HSE06 predicts that the (100) surface of Ga2AsSb (Pmn21) (10.4 Å film) has a surface energy per unit area of 0.6 J m-2.
r2SCAN predicts that the (001) surface of LaRuSn (C2/m) (14.9 Å film) has a surface energy per unit area of 0.8 J m-2.
r2SCAN predicts that the (10-10) surface of ScZr2Zn6 (P6/mmm) (6.4 Å film) has a surface energy per unit area of 1.8 J m-2.
MACE-MPA-0+D3(BJ) (machine-learned potential) gives the (001) surface of PtS₂ (Fd-3m) (12.5 Å film) a surface energy per unit area of 1.1 J m-2.
PBEsol gives the (100) surface of Rh2O3(II)-type Fe₂O₃ (3.4 Å film) (remark: doubtful) a surface energy per unit area of 1.1 J m-2. Measurements on Fe2O3 (R-3c) find a mean surface energy of 1.357 J/m².
r2SCAN predicts that the (001) surface of MoW₆Ta₅ (Immm) (20.3 Å film) has a surface energy per unit area of 3.1 J m-2.
PET-OMAD-S (machine-learned potential) predicts that the (100) surface of InAu₂ (Cmc2₁) (4.4 Å film) (remark: doubtful: the cells may differ in a second way, such as a distortion that only some of them made, so their differences needn't come from the stated change) has a surface energy per unit area of 0.8 J m-2.
CHGNet 0.3.0 (machine-learned potential) gives the (111) surface of AuCu3-type Sn₃Y (Pm-3m) (10.7 Å film) a surface energy per unit area of 0.3 J m-2.